Calculated properties

compound	system	functional	remark	TS energy relative to separated reactants [eV]	energy barrier with respect to the adsorbed state [eV]
amorphous SiO2 with 4.1 OH per nm²	reaction O-H* + Mo(NtBu)2(NMe2)2 → O-Mo(NtBu)2(NMe2)* + HNMe2 (Mo(NtBu)2(NMe2)2 = bis(tert-butylimido)bis(dimethylamido)molybdenum) at a full inhibitor layer of butylphosphonic acid (bound by BuPO3H2 + OH* → PC4H10O3* + H2O; 3.4 per nm²), 1.45 nm² cell	rev-vdW-DF2//r2SCAN+rVV10	not checked against measurements; from a constrained structure, not a true saddle; one patch of a glass that a learned potential made; the slab has a lower form	4.37	5.25